{"compound": "monoclinic sodium strontium orthoborate", "space_group": "P2_1/c, #14", "method": "r2SCAN", "total magnetic moment per atom [μB per atom]": 0.00}
{"compound": "tetragonal Sc2OsAl", "space_group": "P4/mmm, #123", "method": "r2SCAN", "total magnetic moment per atom [μB per atom]": 0.00}
{"compound": "Ba2O(SeO4)", "space_group": "P21/c", "method": "r2SCAN", "total magnetic moment per atom [μB per atom]": 0.00}
{"compound": "C2O", "space_group": "Cmcm", "method": "r2SCAN+D4", "total magnetic moment per atom [μB per atom]": 0.00}